r2SCAN+rVV10 gives C10H10Br4MnN2 in C2/c a mean N on-site force constant of 880 N/m, a mean H on-site force constant of 233 N/m, a mean Mn on-site force constant of 66 N/m, a mean C on-site force constant of 814 N/m and a mean Br on-site force constant of 46 N/m.